amorphous mixed oxide of indium, gallium and zinc in the atomic proportions 1:1:2, O vacancy (charge +1; the missing O was bonded to 1 In and 2 Zn; nearest metals Zn at 1.7 Å, Zn at 2.2 Å, In at 2.2 Å, Zn at 2.8 Å and In at 3.2 Å) by r2SCAN meta-GGA (remark: not checked against measurements; a learned potential made the glass; it may ionize in a larger cell; this form is never the stable one in HSE06) → standard deviation of the whole ESR pattern from In, Ga and H hyperfine splittings 76.2 mT, standard deviation of the whole ESR pattern from In, Ga and H hyperfine splittings (without the nucleus that adds most) 25.2 mT, participation ratio of the spin (as a share of a cell of about 160 atoms) 0.102